Calculated properties

Compound; Symmetry; Case; Theory; Remark; Result
TaScSr₂O₆; P2₁/c; tungsten atom occupying a tantalum lattice site (W_Ta); r²SCAN with HSE06 band edges; further charges may be stable; "unpaired electron number in the q = +1 state 0.00; unpaired electron number in the q = 0 state 1; unpaired electron number in the q = -1 state 2; unpaired electron number in the q = -2 state 3"
Ni₄LaSi; Cmmm; (010) surface plane, terminated by half a layer of LaSi, with Ni beneath; r2SCAN; -; work function φ 3.13 eV
barium monoferrite (Fe₂BaS₄); -; -; r2SCAN; -; ΔEf -1.16 eV/atom
HfAgKTe₂Se; P2₁/m; fluorine atom occupying a tellurium lattice site (F_Te), site 2e at 0.78 0.25 0.06; HSE06; -; "donor level (+/0) above Ev 0.59 eV; donor level (+/0) below Ec 0.03 eV"
Cu₃AgO₂; R-3m; magnesium atom occupying a copper lattice site (Mg_Cu), in the growth that favours it most; r²SCAN with HSE06 band edges; further charges may be stable; ΔHf (EF = E_VBM + Eg/2) 2.51 eV
baddeleyite (zirconium(IV) oxide); -; chlorine atom occupying an oxygen lattice site (Cl_O), site 4e at 0.43 0.17 0.66; r²SCAN with HSE06 band edges; further charges may be stable; "donor level (+/0) above Ev 4.81 eV; donor level (+/0) below Ec 0.40 eV"
La6MoO12; R-3; (21-31) surface, ending in O over O and 2 O, from the bulk band edges; HSE06; -; IP 6.40 eV
α-AgGaO2; R-3m; C on O's site; HSE06; further charges may be stable; "transition level (4+/3+) above Ev 0.11 eV; transition level (4+/3+) below Ec 1.91 eV; triple donor level (3+/2+) above Ev 0.52 eV; triple donor level (3+/2+) below Ec 1.50 eV; transition level (2+/0) above Ev 1.02 eV; transition level (2+/0) below Ec 1.00 eV"
Nb₅Ta₃; P4/mmm; (100) surface plane, terminated by half a layer of Ta₂Nb₂, with TaNb₃ beneath; r2SCAN; -; work function φ 3.68 eV
1T-hafnium(IV) sulfide; P-3m1; (0001) surface plane, S-terminated, with Hf beneath; r²SCAN+rVV10; -; outward relaxation of surface S atoms relative to the slab center 0.01 Å
Zn₂Er; Imma; (101) surface plane, terminated by 2 Zn, with Er beneath; r2SCAN; -; surface energy γ 1.59 J/m2
Zr₃PtSr₄O₁₂; P-1; (100) surface plane, O-terminated, with O and O beneath, from the bulk band edges; r2SCAN; -; IP 5.33 eV